Computed values

orthorhombic silicon carbodiimide nitride (Si<sub>2</sub>CN<sub>4</sub>) (space group #41), Ti-for-C substitution by r2SCAN meta-GGA → nearest-neighbor Ti-N distance (charge state -1) 1.78 Å, off-center displacement of Ti (charge state -1) 1.16 Å, nearest-neighbor Ti-N distance (charge state -2) 1.77 Å, off-center displacement of Ti (charge state -2) 1.27 Å, nearest-neighbor Ti-N distance (charge state -3) 1.84 Å, off-center displacement of Ti (charge state -3) 1.14 Å